Simulation summary

Experimentally, UPd2Ge2 (I4/mmm) has an ordered moment of 2 μB (ThCr2Si2 type, for U). Within HSE06, UPd2Ge2 (uranium palladium germanide) [I4/mmm] (remark: not the ground state) is found to have a density of states within about 0.2 eV of the Fermi energy of 0.599 states/eV per atom, an electron spin polarization in an energy window around EF of 9.94 % and a highest spin moment of any atom of 2.547 μ_B.
A (0001) film of TaNb2Co9 (about 12 Å thick (on the ordered crystal's own axes), with Ir for the outermost Co) was studied in r2SCAN, where its density of states within about 0.2 eV of the Fermi energy equals 0.926 states/eV per atom.
The (1 0 1) surface of Au-Al compound Au8Al [I4/mmm] (thickness t = 14.4 Å) was studied in HSE06, where its density of states within about 0.2 eV of the Fermi energy equals 0.291 states/eV per atom.
Within PBEsol, the (1 0 0) surface of Sn-Hg-Bi compound Sn2HgBi2 [P4/mbm] (thickness t = 4.3 Å) is found to have a density of states within about 0.2 eV of the Fermi energy of 0.137 states/eV per atom.
A (110) film of TaNiGa (about 12 Å thick, with Al for the outermost Ga) was studied in PBEsol, where its density of states within about 0.2 eV of the Fermi energy equals 0.609 states/eV per atom.
Within r2SCAN, the (0 0 1) surface of ZrFe4Si2 (zirconium iron silicide) [P4_2/mnm] (thickness t = 5.5 Å) is found to have a density of states within about 0.2 eV of the Fermi energy of 0.702 states/eV per atom, an electron spin polarization in an energy window around EF of -12.65 % and a highest spin moment of any atom of 2.839 μ_B.
The (10-10) surface of Ta-V compound TaV2 [P6_3/mmc] (thickness t = 4.4 Å) was studied in PBEsol, where its density of states within about 0.2 eV of the Fermi energy equals 1.618 states/eV per atom.
The (1 1 0) surface of Ti-Nb-Ru compound Ti3Nb2Ru5 [P2/m] (thickness t = 8.4 Å) was studied in HISS, where its density of states within about 0.2 eV of the Fermi energy equals 0.360 states/eV per atom.